When a surface Ti atom (bonded to 5 N, and to N of the adsorbate; level with the adsorbate-free surface's top heavy atom; one of 2 alike) beside intact adsorbed benzotriazole on bare TiN(100) (coverage 0.86 per nm²) is calculated with PBEsol ΔSCF on r2SCAN+rVV10 geometries (remark: its lab check passed, but had no case like this), the binding energy offset of the titanium 2p3/2 photoemission peak from the substrate's own peak is 0.08 eV.
We ran PBEsol ΔSCF on r2SCAN+rVV10 geometries on a surface Ti atom (bonded to H and 8 Si, and to S of the adsorbate; level with the adsorbate-free surface's top heavy atom) beside reacted H2S (split into SH (on Si and Ti) and H (on Si and Ti)) on bare C54-TiSi2(001) (coverage 0.64 per nm²) (remark: its lab check passed, but had no case like this; the thin slab distorts; the surface is metastable, as it has a lower form; other products may be lower) and found that its binding energy offset of the titanium 2p3/2 photoemission peak from the substrate's own peak is 0.57 eV.